Simulation summary

crystal & space group & system & theory & remark & result \\
\hline
GaAl5N3P3 & Cm, #8 & -0.5% (001) biaxial strain & PBEsol & doubtful & hole effective mass (harmonic mean over directions) 0.415 mₑ \\
Sr2HfZrO6 & P4/mmm, #123 & - & WC & doubtful & hole effective mass (harmonic mean over directions) 1.228 mₑ \\
vacancy-ordered double perovskite Cs2TeCl6 & Fm-3m & - & r2SCAN & - & hole effective mass (harmonic mean over directions) 2.301 mₑ \\
Sn2SiGeO8 & Immm, #71 & -2.25% (001) biaxial strain & PBEsol & - & hole effective mass (harmonic mean over directions) 1.359 mₑ; strain-induced change in total energy 24.16 meV per atom; mean in-plane stress (negative in compression) -16.95 GPa \\
In2Al3As5 & C2, #5 & -0.5% (001) biaxial strain & PBEsol & - & hole effective mass (harmonic mean over directions) 0.160 mₑ; strain-induced change in total energy 0.451 meV per atom; mean in-plane stress (negative in compression) -0.570 GPa \\
GeSi5N8 & Pm, #6 & shear strain of +4.5% between the [010] and [001] directions & PBEsol & - & hole effective mass (harmonic mean over directions) 1.056 mₑ; strain-induced change in total energy 6.065 meV per atom; stress in shear 3.997 GPa \\
Ge2As2Te5 & P-3m1, #164 & - & rev-vdW-DF2 & - & hole effective mass (harmonic mean over directions) 0.070 mₑ \\
Cd2ZnSe3 & I-4m2, #119 & -3% biaxial (001) strain at constant perpendicular cell length & PBE & - & hole effective mass (harmonic mean over directions) 0.174 mₑ; strain-induced change in total energy 18.42 meV per atom; mean in-plane stress (negative in compression) -3.550 GPa \\